{"formula": "In5GaTe4Se2", "sg": "P3m1", "case": "Pb(In) defect (site 4 of 5), 1 of 15 replaced", "xc": "mBEEF", "remark": "doubtful: it includes the strain energy of another functional's geometry", "substitution energy [eV]": 0.04}
{"formula": "Ta4CN3", "sg": "P-6m2", "case": "(11-20) surface plane, 5.9 Å slab", "xc": "r²SCAN+SOC", "surface energy per unit area [J/m²]": 3.20}
{"formula": "Au13Ag3", "sg": "Amm2", "case": "neutral v(Ag) defect (next to 2 Ag and 10 Au), cell size N_atoms = 32", "xc": "hybrid DFT (HSE06)", "density of states within about 0.4 eV of the Fermi energy [states/eV per atom]": 0.226}
{"formula": "double perovskite CaHe2ZrF6", "xc": "DFT (r2SCAN)", "formation enthalpy [eV atom⁻¹]": -3.29}